Calculated properties

Compound	Functional	Remark	Result
V_O(2H) in amorphous InGaZnO₄ obtained with a 270 K/ps quench	DD-PBE0	a learned potential made the glass; not checked against measurements; a larger cell would probably lower r2SCAN's barrier at some sites	standard deviation among sites of the lowest energy barrier for two metal-bonded hydrogen atoms to combine into H₂ in a single hop (charge 0) 0.23 eV
H_i defect in amorphous In-Ga-Zn oxide, cation ratio In:Ga:Zn = 3:1:2	HSE06	a learned potential made the glass; not checked against measurements; in r2SCAN it would probably ionise first at some sites	standard deviation of the minimum single-jump activation energy across sites (H hopping among metals, charge -1) 0.40 eV
H_i defect in amorphous In-Ga-Zn oxide, cation ratio In:Ga:Zn = 1:4:1	HSE06 (relaxed in HSE06)	a learned potential made the glass; not checked against measurements; in r2SCAN it would probably ionise first at some sites; a larger cell would probably lower r2SCAN's barrier at some sites	σ over sites of the lowest single-hop barrier for metal-bonded H to hydroxyl, charge -1 0.42 eV
interstitial H in amorphous In-Ga oxide (In:Ga = 2:1)	HSE06	a learned potential made the glass; not checked against measurements; only 12 of 32 sites gave a value; in r2SCAN it would probably ionise first at some sites; a larger cell would probably lower r2SCAN's barrier at most sites	σ over sites of the lowest single-hop barrier for metal-bonded H to hydroxyl, charge -1 0.54 eV
oxygen vacancy in amorphous In–Ga–Zn–O (In:Ga:Zn = 10:1:1)	DD-PBE0	a learned potential made the glass; not checked against measurements	site-to-site standard deviation of the minimum single-hop vacancy migration barrier, q = +2 0.26 eV
single hydrogen atom at an oxygen vacancy site in amorphous In-Ga-Zn oxide, cation ratio In:Ga:Zn = 1:1:2	r2SCAN	a learned potential made the glass; not checked against measurements	σ over sites of the lowest single-hop barrier for metal-bonded H to hydroxyl, charge +1 0.30 eV; standard deviation of the minimum single-jump activation energy across sites (H hopping among metals, charge +1) 0.71 eV
V_O-2H complex in a-InGaZnO with In:Ga:Zn = 3:2:1	HSE06 (relaxed in HSE06)	a learned potential made the glass; not checked against measurements; in r2SCAN it would probably ionise first at some sites; a larger cell would probably lower r2SCAN's barrier at some sites	standard deviation among sites of the lowest energy barrier for two metal-bonded hydrogen atoms to combine into H₂ in a single hop (charge 0) 0.21 eV
V_O defect in amorphous Ga-Zn oxide, Ga/Zn = 5/1	DD-PBE0	a learned potential made the glass; not checked against measurements	site-to-site standard deviation of the minimum single-hop vacancy migration barrier, q = +2 0.46 eV
H at an O vacancy site in amorphous In Zn oxide with In and Zn in the atomic ratio 5:1	HSE06 (relaxed in HSE06)	a learned potential made the glass; not checked against measurements; only 10 of 21 sites gave a value; in r2SCAN it would probably ionise first at most sites	standard deviation of the minimum single-jump activation energy across sites (H hopping among metals, charge +1) 0.60 eV
H_i defect in amorphous In-Ga-Zn oxide, cation ratio In:Ga:Zn = 1:1:4	DD-PBE0	a learned potential made the glass; not checked against measurements	std. dev. over sites of the lowest single-hop barrier for the proton to move to another O, charge +1 0.26 eV